{"compound": "AlGeTe3", "space_group": "P-31m", "method": "r2SCAN+rVV10", "remark": "doubtful", "CBM effective mass [mₑ]": 0.40}
{"compound": "TiO2", "space_group": "P6_3/mmc", "method": "r²SCAN", "CBM effective mass [mₑ]": 1.03, "lab value": "TiO2 (anatase, I41/amd): electron mass 1 m_e (single crystal)"}
{"compound": "CsK2Cu3C6", "space_group": "C2/m", "method": "vdW-DF", "CBM effective mass [mₑ]": 0.55}
{"compound": "In2Al3AgSe8", "space_group": "P-4", "method": "HLE16", "CBM effective mass [mₑ]": 0.31}
{"compound": "C12H14N4O6Zn", "space_group": "P-1", "system": "at 2 GPa", "method": "rVV10", "CBM effective mass [mₑ]": 1.69}
{"compound": "ScKSeTe", "space_group": "R3m", "method": "r²SCAN", "CBM effective mass [mₑ]": 0.69}
{"compound": "Pb3SSe2", "space_group": "C2/m", "system": "C2/m ordering", "method": "r²SCAN", "remark": "doubtful", "CBM effective mass [mₑ]": 0.16}
{"compound": "Rb2SiH6", "space_group": "Fm-3m", "system": "biaxially strained by -3% in the (111) plane, cell otherwise fixed", "method": "vdW-DF2", "CBM effective mass [mₑ]": 0.43}
{"compound": "Ba2In2O5", "space_group": "Ima2", "system": "-1% uniaxial strain along [010]", "method": "r²SCAN", "CBM effective mass [mₑ]": 0.28}
{"compound": "Co3CaSiGe3O12", "space_group": "R-3", "method": "r²SCAN", "remark": "doubtful", "CBM effective mass [mₑ]": 6.70}
{"compound": "Ga3LuC3", "space_group": "Cc", "method": "GGA-PBEsol", "CBM effective mass [mₑ]": 0.53}
{"compound": "As4Se2S3", "space_group": "C2/c", "system": "-2.4% uniaxial strain along [100]", "method": "HSE06+D3(BJ)", "CBM effective mass [mₑ]": 0.52}
{"compound": "GaS", "space_group": "R-3m", "system": "at 1 GPa", "method": "rev-vdW-DF2", "CBM effective mass [mₑ]": 0.18}
{"compound": "ordered ZrSnS2.5Se1.5", "space_group": "P3m1", "method": "rev-vdW-DF2", "CBM effective mass [mₑ]": 0.50}
{"compound": "C5FeO5", "space_group": "C2/c", "system": "biaxially strained by +2.4% in the (100) plane, cell otherwise fixed", "method": "r2SCAN+rVV10", "CBM effective mass [mₑ]": 3.96}
{"compound": "SrTiN2O8", "space_group": "C2/c", "system": "-1.2% biaxial strain in the (100) plane", "method": "GGA-PBEsol", "remark": "doubtful", "CBM effective mass [mₑ]": 3.34}